DFT (r2SCAN) gives a Zn atom (neighbours O at 1.97, 2.05, 2.05 and 2.09 Å; H at 1.72 Å; nearest metal In at 2.91 Å; 1.72 Å from the defect) at interstitial H (charge -1; as H on metal; nearest metals Zn at 1.7 Å, In at 1.8 Å, Zn at 2.8 Å, In at 2.8 Å and Ga at 2.9 Å) in InGaZnO4 with an amorphous structure (remark: such values missed their lab check; a learned potential made the glass; usually not the lowest form at this charge) an electric quadrupole interaction constant C_Q(⁶⁷Zn) of 20.4 MHz and a η_Q of 0.73.